Computed values

S_Al at the Σ7 (321)[1̄11] STGB in CsCl-type RuAl, areal solute density 1.0 atoms/nm² by RPBE (remark: not checked against measurements) → ΔE_seg, most stable site, referenced to the like site in bulk RuAl (negative for binding) -0.92 eV
*SiH₂N(C(CH₃)(NCH₃))(CH₃) → *SiHN(C(CH₃)(NCH₃))(CH₃) + *H on δ-Ni₂Si(100) (Ni-term., b < a < c) by harmonic transition-state theory on RPBE//rev-vdW-DF2 → decadic logarithm of the forward rate coefficient in s⁻¹ at 200 °C 9.0, decadic logarithm of the forward rate coefficient in s⁻¹ at 300 °C 9.8, decadic logarithm of the forward rate coefficient in s⁻¹ at 400 °C 10.4, log10(k_rev/s⁻¹) at 300 °C, per site at unit coverages 6.9
low-density amorphous InGaZnO₄ (5.53 g/cm³), Zn atom (bonded to 3 O and 1 H; to 4 O without the defect; 1.77 Å from the defect) at an O vacancy holding one H (charge +1; as H on metal; the missing O was bonded to 2 In, 1 Ga and 1 Zn; nearest metals Ga at 1.7 Å, Zn at 2.0 Å, In at 2.6 Å, In at 2.9 Å and Ga at 3.2 Å) by LAK on r2SCAN geometries (remark: such values missed their lab check; a learned potential made the glass) → ⁶⁷Zn quadrupole coupling constant (C_Q) -24.6 MHz
β-Si₃N₄(0001) (6.0 NH₂/nm², 6.0 NH/nm²), F atom (bonded to N of the surface) of reacted ClF3 (split into ClF2 (with no bond to the surface) and F (on N)), coverage = 0.67/nm2 by r2SCAN+rVV10 (remark: other products may be lower) → length of the F-N bond to the substrate 1.43 Å, height z (z = 0 at the top heavy atom of the adsorbate-free surface) 1.1 Å